hexagonal WVAs2Cl2 in P-6m2, No. 187, at 6 GPa by PBE+D3(BJ) -> lattice parameter along the a axis 2.923 Å, length of lattice vector c 13.03 Å, density 7.847 g cm⁻³, mean nearest-neighbor separation 2.521 Å, shortest center-to-vertex distance in the Cl coordination polyhedron 2.503 Å, maximum distance from Cl to its first-shell neighbors 2.503 Å
monoclinic CdZnSSe in Cm, No. 8, +3% biaxial strain in the (010) plane by PBE -> lattice parameter along the a axis 15.73 Å, unit-cell edge length b 4.002 Å, length of lattice vector c 10.14 Å, density 4.675 g cm⁻³, mean nearest-neighbor separation 2.474 Å, shortest center-to-vertex distance in the Cd coordination polyhedron 2.573 Å
trigonal InGa2ScN4 in P3m1, No. 156, -0.5% uniaxial strain along [0001] by PBEsol -> lattice parameter along the a axis 3.348 Å, length of lattice vector c 10.76 Å, density 5.648 g cm⁻³, mean nearest-neighbor separation 1.997 Å, shortest center-to-vertex distance in the Ga coordination polyhedron 1.934 Å, maximum distance from Ga to its first-shell neighbors 2.017 Å
rhombohedral AuVO2 in R-3m, No. 166, +2.25% uniaxial strain along [0001] by PBE+D3(BJ) -> lattice parameter along the a axis 2.810 Å, density 8.549 g cm⁻³, mean nearest-neighbor separation 2.150 Å, shortest center-to-vertex distance in the O coordination polyhedron 1.930 Å, maximum distance from O to its first-shell neighbors 1.930 Å, average transverse strain -0.080 %
tetragonal Ba2TiPbO6 in P4/mmm, No. 123 by PBE -> lattice parameter along the a axis 4.194 Å, length of lattice vector c 8.339 Å, density 7.082 g cm⁻³, mean nearest-neighbor separation 2.200 Å, shortest center-to-vertex distance in the Ti coordination polyhedron 1.923 Å, maximum distance from Ti to its first-shell neighbors 2.097 Å
orthorhombic HfZr2TiO8 in Cmm2, No. 35, -3% biaxial strain in the (001) plane by r2SCAN -> lattice parameter along the a axis 6.559 Å, unit-cell edge length b 6.570 Å, length of lattice vector c 6.493 Å, density 6.371 g cm⁻³, mean nearest-neighbor separation 1.991 Å, shortest center-to-vertex distance in the O coordination polyhedron 1.939 Å
cubic PbZrO3 in Pm-3m, No. 221, at 20 GPa by r2SCAN -> lattice parameter along the a axis 4.029 Å, density 8.794 g cm⁻³, mean nearest-neighbor separation 2.182 Å, ⟨d⟩ from the Zr site to its 6 NNs 2.015 Å [experiment: PbZrO3 (cubic perovskite, Pm-3m) at ambient pressure: a = 4.161 Å (520 K), density = 7.9826 g/cm³ (520 K, X-ray density from lattice constant)]
tetragonal NaAlSi in P4/nmm, No. 129, +0.75% uniaxial strain along [001] by PBEsol -> lattice parameter along the a axis 4.098 Å, length of lattice vector c 7.353 Å, density 2.099 g cm⁻³, mean nearest-neighbor separation 2.745 Å, shortest center-to-vertex distance in the Na coordination polyhedron 3.112 Å, maximum distance from Na to its first-shell neighbors 3.528 Å [experiment: unstrained NaAlSi (anti-PbFCl type, P4/nmm): a = 4.122, c = 7.363 Å (single crystal, single-crystal XRD)]
hexagonal ScTaN2 in P63/mmc, No. 194 by PBEsol -> lattice parameter along the a axis 3.048 Å, length of lattice vector c 10.52 Å, density 9.963 g cm⁻³, mean nearest-neighbor separation 2.196 Å, shortest center-to-vertex distance in the N coordination polyhedron 2.196 Å, maximum distance from N to its first-shell neighbors 2.198 Å [experiment: a = 3.053, c = 10.569 Å (ScMN2-type (inverse MAX phase), powder X-ray diffraction)]
tetragonal Pb3STe2 in I4/mmm, No. 139 by r2SCAN -> lattice parameter along the a axis 4.514 Å, length of lattice vector c 19.02 Å, density 7.788 g cm⁻³, mean nearest-neighbor separation 3.077 Å, shortest center-to-vertex distance in the S coordination polyhedron 2.955 Å, maximum distance from S to its first-shell neighbors 3.192 Å
hexagonal Mg2Ti3O8 in P63mc, No. 186, -1.5% uniaxial strain along [0001] by PBEsol -> lattice parameter along the a axis 5.920 Å, length of lattice vector c 9.214 Å, density 3.803 g cm⁻³, mean nearest-neighbor separation 1.944 Å, shortest center-to-vertex distance in the Mg coordination polyhedron 1.955 Å, maximum distance from Mg to its first-shell neighbors 2.094 Å
rhombohedral ZrGe2N4 in R3m, No. 160, -1.5% uniaxial strain along [0001] by PBEsol -> lattice parameter along the a axis 6.055 Å, length of lattice vector c 14.85 Å, density 6.179 g cm⁻³, mean nearest-neighbor separation 1.980 Å, shortest center-to-vertex distance in the Ge coordination polyhedron 1.890 Å, maximum distance from Ge to its first-shell neighbors 2.107 Å